Crystal, Case, Functional, Remark, Result
amorphous oxide with a metal composition of In:Ga:Zn = 2:2:1, "O atom (bonded to 2 In, 1 Ga and 1 Zn; to 1 In, 1 Ga and 1 Zn without the defect; 3.31 Å from the defect) at interstitial H (charge -1; as a hydroxyl; nearest metals Zn at 2.5 Å, In at 2.7 Å, Zn at 2.7 Å, In at 3.0 Å and Ga at 3.1 Å)", r²SCAN, "such values missed their lab check; a learned potential made the glass; metals trap two of the electrons, and in HSE06 such forms are almost never as stable as charge +1; the sign means little, as η is near 1", C_Q(¹⁷O) 3.73 MHz; η (EFG) 0.92
amorphous InGaZnO4 (a-InGaZnO4), "O atom (bonded to 1 In, 1 Ga and 2 Zn; 3.35 Å from the defect) at interstitial H (charge +1; as a hydroxyl; nearest metals Ga at 2.4 Å, Zn at 2.6 Å, Ga at 2.6 Å, Ga at 3.1 Å and Zn at 3.1 Å)", LAK on r2SCAN geometries, such values missed their lab check; a learned potential made the glass, C_Q(¹⁷O) 2.85 MHz